{"compound": "Hf0.75Si0.25Ox glass", "method": "r2SCAN+rVV10", "remark": "a learned potential made the glass", "density (d) [g cm⁻³]": 7.561, "modulus of elasticity [GPa]": 131, "cation coordination number (mean)": 5.71, "average bond length [angstrom]": 2.017, "energy of formation ΔEf [eV/atom]": -3.52}
{"compound": "Te0.77Si0.11Ge0.06Sb0.06 glass", "method": "r2SCAN+rVV10", "remark": "a learned potential made the glass", "density (d) [g cm⁻³]": 5.253, "modulus of elasticity [GPa]": 19.2, "mean coordination number (MCN)": 2.52, "average bond length [angstrom]": 2.704, "energy of formation ΔEf [eV/atom]": 0.0538}
{"compound": "Hf0.63Sr0.27Al0.1O1.68 glass", "method": "r2SCAN+rVV10", "remark": "a learned potential made the glass", "density (d) [g cm⁻³]": 7.427, "modulus of elasticity [GPa]": 106, "cation coordination number (mean)": 6.12, "average bond length [angstrom]": 2.217, "energy of formation ΔEf [eV/atom]": -3.60}
{"compound": "amorphous Sn70Hf30 oxide", "method": "r2SCAN+rVV10", "remark": "a learned potential made the glass", "density (d) [g cm⁻³]": 7.369, "modulus of elasticity [GPa]": 127, "cation coordination number (mean)": 6.11, "average bond length [angstrom]": 2.082, "energy of formation ΔEf [eV/atom]": -2.31}
{"compound": "Te0.62Se0.22Si0.09Ge0.07 glass", "method": "r2SCAN+rVV10", "remark": "a learned potential made the glass", "density (d) [g cm⁻³]": 5.013, "modulus of elasticity [GPa]": 18.1, "mean coordination number (MCN)": 2.41, "average bond length [angstrom]": 2.597, "energy of formation ΔEf [eV/atom]": -0.0395}
{"compound": "Al0.83Ta0.17O1.67 glass", "method": "r2SCAN+rVV10", "remark": "a learned potential made the glass", "density (d) [g cm⁻³]": 4.466, "modulus of elasticity [GPa]": 160, "cation coordination number (mean)": 4.89, "average bond length [angstrom]": 1.849, "energy of formation ΔEf [eV/atom]": -3.18}
{"compound": "Al0.43Na0.29Si0.28O1.35 glass", "method": "r2SCAN+rVV10", "remark": "a learned potential made the glass", "density (d) [g cm⁻³]": 2.526, "modulus of elasticity [GPa]": 74.5, "cation coordination number (mean)": 4.44, "average bond length [angstrom]": 1.964, "energy of formation ΔEf [eV/atom]": -2.96}
{"compound": "amorphous Ta55Nb37Ba8 oxide", "method": "r2SCAN+rVV10", "remark": "a learned potential made the glass", "density (d) [g cm⁻³]": 6.220, "modulus of elasticity [GPa]": 80.5, "cation coordination number (mean)": 5.90, "average bond length [angstrom]": 2.068, "energy of formation ΔEf [eV/atom]": -3.00}
{"compound": "Ta0.31Zr0.27La0.24Si0.18O2.04 glass", "method": "r2SCAN+rVV10", "remark": "a learned potential made the glass", "density (d) [g cm⁻³]": 5.965, "modulus of elasticity [GPa]": 92.0, "cation coordination number (mean)": 5.99, "average bond length [angstrom]": 2.137, "energy of formation ΔEf [eV/atom]": -3.37}
{"compound": "Te0.6Si0.31Se0.09 glass", "method": "r2SCAN+rVV10", "remark": "a learned potential made the glass", "density (d) [g cm⁻³]": 4.321, "modulus of elasticity [GPa]": 15.8, "mean coordination number (MCN)": 2.64, "average bond length [angstrom]": 2.521, "energy of formation ΔEf [eV/atom]": -0.0361}
{"compound": "amorphous Al44Ta39Hf17 oxide", "method": "r2SCAN+rVV10", "remark": "a learned potential made the glass", "density (d) [g cm⁻³]": 6.611, "modulus of elasticity [GPa]": 128, "cation coordination number (mean)": 5.39, "average bond length [angstrom]": 1.945, "energy of formation ΔEf [eV/atom]": -3.21}
{"compound": "amorphous As14S44Te24Se18", "method": "r2SCAN+rVV10", "remark": "a learned potential made the glass", "density (d) [g cm⁻³]": 3.923, "modulus of elasticity [GPa]": 15.5, "mean coordination number (MCN)": 2.19, "average bond length [angstrom]": 2.386, "energy of formation ΔEf [eV/atom]": 0.0670}
{"compound": "amorphous In59Ga23Zn18 oxide", "method": "r2SCAN+rVV10", "remark": "a learned potential made the glass", "density (d) [g cm⁻³]": 6.431, "modulus of elasticity [GPa]": 110, "cation coordination number (mean)": 5.22, "average bond length [angstrom]": 2.088, "energy of formation ΔEf [eV/atom]": -1.80}
{"compound": "amorphous Si64Y31Ca5 oxynitride with 58% N", "method": "r2SCAN+rVV10", "remark": "a learned potential made the glass", "density (d) [g cm⁻³]": 3.714, "modulus of elasticity [GPa]": 141, "cation coordination number (mean)": 4.83, "average bond length [angstrom]": 2.031, "energy of formation ΔEf [eV/atom]": -2.14}
{"compound": "S0.79As0.15Ge0.06 glass", "method": "r2SCAN+rVV10", "remark": "a learned potential made the glass", "density (d) [g cm⁻³]": 2.511, "modulus of elasticity [GPa]": 12.1, "mean coordination number (MCN)": 2.27, "average bond length [angstrom]": 2.184, "energy of formation ΔEf [eV/atom]": -0.0414}
{"compound": "Si0.53Zn0.18B0.16Al0.13O1.68 glass", "method": "r2SCAN+rVV10", "remark": "a learned potential made the glass", "density (d) [g cm⁻³]": 2.629, "modulus of elasticity [GPa]": 59.0, "cation coordination number (mean)": 3.92, "average bond length [angstrom]": 1.690, "energy of formation ΔEf [eV/atom]": -2.72}
{"compound": "amorphous La71Zr29 oxide", "method": "r2SCAN+rVV10", "remark": "a learned potential made the glass", "density (d) [g cm⁻³]": 6.034, "modulus of elasticity [GPa]": 92.4, "cation coordination number (mean)": 6.48, "average bond length [angstrom]": 2.382, "energy of formation ΔEf [eV/atom]": -3.71}
{"compound": "Zn0.59In0.26Sn0.09Ga0.06O1.25 glass", "method": "r2SCAN+rVV10", "remark": "a learned potential made the glass", "density (d) [g cm⁻³]": 6.120, "modulus of elasticity [GPa]": 97.6, "cation coordination number (mean)": 4.71, "average bond length [angstrom]": 2.040, "energy of formation ΔEf [eV/atom]": -1.66}
{"compound": "aluminum silicon oxynitride glass (Al0.56Si0.44O1.474N0.164)", "method": "a learned potential", "mass per unit volume [g cm⁻³]": 2.673, "number density [atoms/nm³]": 79.60, "mean coordination number (CN) of cations": 4.195}
{"compound": "Sn0.58Zn0.34Zr0.08O1.66 glass", "method": "r2SCAN+rVV10", "remark": "a learned potential made the glass", "density (d) [g cm⁻³]": 6.268, "modulus of elasticity [GPa]": 119, "cation coordination number (mean)": 5.34, "average bond length [angstrom]": 2.047, "energy of formation ΔEf [eV/atom]": -1.88}
{"compound": "Y0.83Si0.17O1.58 glass", "method": "r2SCAN+rVV10", "remark": "a learned potential made the glass", "density (d) [g cm⁻³]": 4.752, "modulus of elasticity [GPa]": 106, "cation coordination number (mean)": 5.87, "average bond length [angstrom]": 2.213, "energy of formation ΔEf [eV/atom]": -3.70}
{"compound": "amorphous La50Sr50 oxide", "method": "r2SCAN+rVV10", "remark": "a learned potential made the glass", "density (d) [g cm⁻³]": 5.208, "modulus of elasticity [GPa]": 57.0, "cation coordination number (mean)": 5.53, "average bond length [angstrom]": 2.461, "energy of formation ΔEf [eV/atom]": -3.28}
{"compound": "S0.67Ga0.17Te0.16 glass", "method": "r2SCAN+rVV10", "remark": "a learned potential made the glass", "density (d) [g cm⁻³]": 3.361, "modulus of elasticity [GPa]": 20.6, "mean coordination number (MCN)": 2.51, "average bond length [angstrom]": 2.303, "energy of formation ΔEf [eV/atom]": -0.205}
{"compound": "Ti0.47Hf0.3Zr0.23Ox glass", "method": "r2SCAN+rVV10", "remark": "a learned potential made the glass", "density (d) [g cm⁻³]": 6.032, "modulus of elasticity [GPa]": 136, "cation coordination number (mean)": 6.13, "average bond length [angstrom]": 2.043, "energy of formation ΔEf [eV/atom]": -3.51}
{"compound": "amorphous Si5Te68Se27", "method": "r2SCAN+rVV10", "remark": "a learned potential made the glass", "density (d) [g cm⁻³]": 5.280, "modulus of elasticity [GPa]": 18.8, "mean coordination number (MCN)": 2.26, "average bond length [angstrom]": 2.674, "energy of formation ΔEf [eV/atom]": 0.0449}
{"compound": "Co0.59B0.24Ni0.17 glass", "method": "r2SCAN", "remark": "a learned potential made the glass", "density (d) [g cm⁻³]": 8.261, "mean coordination number (MCN)": 12.1, "average bond length [angstrom]": 2.376, "energy of formation ΔEf [eV/atom]": 0.0128}
{"compound": "Te0.57Si0.43 glass", "method": "r2SCAN+rVV10", "remark": "a learned potential made the glass", "density (d) [g cm⁻³]": 4.194, "modulus of elasticity [GPa]": 25.0, "mean coordination number (MCN)": 2.88, "average bond length [angstrom]": 2.505, "energy of formation ΔEf [eV/atom]": 0.0429}
{"compound": "Al0.52Nb0.29Hf0.14Si0.05O1.89 glass", "method": "r2SCAN+rVV10", "remark": "a learned potential made the glass", "density (d) [g cm⁻³]": 4.656, "modulus of elasticity [GPa]": 121, "cation coordination number (mean)": 5.14, "average bond length [angstrom]": 1.905, "energy of formation ΔEf [eV/atom]": -3.14}
{"compound": "Zr0.59Ta0.34Hf0.07O2.17 glass", "method": "r2SCAN+rVV10", "remark": "a learned potential made the glass", "density (d) [g cm⁻³]": 6.636, "modulus of elasticity [GPa]": 122, "cation coordination number (mean)": 6.29, "average bond length [angstrom]": 2.082, "energy of formation ΔEf [eV/atom]": -3.42}
{"compound": "silicon aluminum barium oxynitride glass (Si0.64Al0.28Ba0.08O0.985N0.53)", "method": "r2SCAN+rVV10", "remark": "a learned potential made the glass", "density (d) [g cm⁻³]": 3.035, "modulus of elasticity [GPa]": 114, "cation coordination number (mean)": 4.35, "average bond length [angstrom]": 1.892, "energy of formation ΔEf [eV/atom]": -2.34}
{"compound": "Hf0.8Y0.13Al0.07O1.9 glass", "method": "r2SCAN+rVV10", "remark": "a learned potential made the glass", "density (d) [g cm⁻³]": 8.571, "modulus of elasticity [GPa]": 142, "cation coordination number (mean)": 6.24, "average bond length [angstrom]": 2.112, "energy of formation ΔEf [eV/atom]": -3.72}
{"compound": "Sn0.33In0.3Zn0.26Ga0.11O1.53 glass", "method": "r2SCAN+rVV10", "remark": "a learned potential made the glass", "density (d) [g cm⁻³]": 6.396, "modulus of elasticity [GPa]": 118, "cation coordination number (mean)": 5.29, "average bond length [angstrom]": 2.067, "energy of formation ΔEf [eV/atom]": -1.76}